1. trirutile WCr2O6, for T = 600 K: r2SCAN+U a-axis lattice thermal conductivity 11 W/m-K, κ_lat (b axis) 11 W/m-K, lattice thermal conductivity along the c axis 12 W/m-K
2. Ag3PS4 (space group P-43n), conduction-band electrons: r2SCAN+SOC Seebeck coefficient (1e+18 cm⁻³ doping, 300 K) -310 μV K⁻¹, Seebeck coefficient (1e+19 cm⁻³ doping, 300 K) -134 μV K⁻¹, Seebeck coefficient (1e+20 cm⁻³ doping, 300 K) -37 μV K⁻¹
3. CrSmS3 (space group Pnma), for T = 600 K: r2SCAN phononic part of the thermal conductivity 2.2 W/m-K, isotope-pure lattice thermal conductivity (LTC) 2.3 W/m-K, lattice thermal conductivity at a crystallite size of 100 nm 1.8 W/m-K, phononic thermal diffusivity 1.0 mm²/s, constant-volume volumetric heat capacity ρc_v 2.15 MJ/(m³ K), mode-heat-capacity-weighted average anharmonic linewidth as a percentage of frequency 2.6
4. Er4Na5Si4O16F (space group I-4): r2SCAN constant-volume specific heat (Cv, 298 K) 0.471 J/(g K)